DFT results

| Formula | Symmetry | Functional | Remark | Enthalpy of formation [eV/atom] |
|---|---|---|---|---|
| Rb3CrO8 | I-42m | vdW-DF2 | - | -1.4 |
| ZrNiZnSi2 | I-4m2 | r2SCAN | - | -0.6 |
| Ni5Au | P4/mmm | HSE06 | doubtful | 0.0 |
| BaBiSeS | R3m | HSE06 | doubtful: it includes the strain energy of another functional's geometry | -1.1 |
| TiNbNiSi3 | Amm2 | MACE-MPA-0 (machine-learned potential) | - | -0.5 |
| Sb4TeSe3Cl4 | P3m1 | PET-OMAD-S+D3(BJ) (machine-learned potential) | - | -0.5 |
| Ca2CrNbO6 | C2/m | r2SCAN | - | -3.1 |
| Zr7Ni6 | R-3m | HSE06 | - | -0.3 |
| VPd5Si | P4/mmm | r2SCAN | - | -0.5 |
| TiGa3 | Pm-3m | HSE06 | - | -0.3 |
| GaBNSb | Cmm2 | rVV10 | - | 0.3 |
| CaSnO3 | P4/mbm | r2SCAN | - | -2.5 |
| Pb2Si3O8 | C2/m | MS2 | doubtful: it includes the strain energy of another functional's geometry | -2.3 |
| Cs2LiOsC6N6 | Fm-3m | MS1 | - | -0.2 |
| Li3InSc8Ni4 | I4/mmm | PBEsol | - | -0.3 |
| ZrPdGe | P-6m2 | PBEsol | - | -0.9 |
| MgAu2SiS2TeSe | Cc | r2SCAN | - | -0.3 |
| Sc6Zn7 | R-3m | MACE-MPA-0 (machine-learned potential) | - | -0.3 |
| Mn3Ga2Si | Cmmm | r2SCAN+rVV10 | - | -0.2 |
| Al5N3O3 | Pmm2 | LAK | doubtful: it includes the strain energy of another functional's geometry | -2.3 |
| MgCd2Sn2O5 | Cm | PBEsol | - | -1.4 |
| Ti2Fe2Ir2AlGa | P-4m2 | LDA | doubtful: it includes the strain energy of another functional's geometry | -0.8 |
| V6CoPd | Pm-3 | HSE06 | doubtful: it includes the strain energy of another functional's geometry | -0.1 |
| Mg4MnSTe4 | I-4 | HSE06 | doubtful: it includes the strain energy of another functional's geometry | -1.1 |